Q: What does r2SCAN, initial state alone give for the terbium magnesium nickel hydride TbMgNi4H4 (Pmn21) (element: Ni)?
A: The average nickel 2p3/2 XPS binding energy (initial-state estimate) is 852.72 eV and the maximum Ni 2p3/2 BE difference between sites (initial-state estimate) is 0.30 eV.